- Ru$_{4}$Ir (R$\bar{3}$m), neutral point defect $\mathrm{N_{i}}$, 35 atoms/cell: HSE06 near-Fermi-level density of states (DOS, window half-width ≈ 0.4 eV) 0.736 states/eV per atom
- Sc$_{3}$Pt$_{2}$Ag$_{3}$ (P31m), neutral point defect $\mathrm{V_{Ag}}$, 24 atoms/cell: PBEsol near-Fermi-level density of states (DOS, window half-width ≈ 0.4 eV) 0.623 states/eV per atom
- HfZrMnSi$_{2}$ (C2/m): WC near-Fermi-level density of states (DOS, window half-width ≈ 0.4 eV) 0.738 states/eV per atom
- FePtPdNi5 (P4/mmm), Al substituting for Ni (next to 4 Fe and 8 Ni), 1 in 20: r²SCAN near-Fermi-level density of states (DOS, window half-width ≈ 0.4 eV) 0.865 states/eV per atom, spin polarization P close to the Fermi level -55.54 %, net μ$_{spin}$ per cell 26.95 Bohr magnetons, maximum spin magnetic moment on a single atom 3.159 Bohr magnetons
- YRuGa$_{3}$ (Pm$\bar{3}$m), point defect $\mathrm{Al_{Ga}}$ (14-fold site), substituted fraction x = 1/18: PBEsol near-Fermi-level density of states (DOS, window half-width ≈ 0.4 eV) 0.419 states/eV per atom
- CaRuO$_{3}$ (P6$_{3}$22): HSE06 near-Fermi-level density of states (DOS, window half-width ≈ 0.4 eV) 0.420 states/eV per atom, polycrystalline shear modulus in the Voigt-Reuss-Hill approximation 56.62 GPa, Hill Young's modulus E$_{H}$ 146.8 GPa, stiffness matrix element C11 156.8 GPa, stiffness matrix element C12 85.93 GPa, stiffness matrix element C13 61.65 GPa
- Co$_{6}$PtNi$_{2}$Al$_{3}$ (P$\bar{1}$): r²SCAN near-Fermi-level density of states (DOS, window half-width ≈ 0.4 eV) 0.796 states/eV per atom, spin polarization P close to the Fermi level -60.06 %, maximum spin magnetic moment on a single atom 1.898 Bohr magnetons
- Pt$_{5}$Se$_{8}$Te$_{2}$ (P$\bar{3}$m1): LDA near-Fermi-level density of states (DOS, window half-width ≈ 0.4 eV) 0.324 states/eV per atom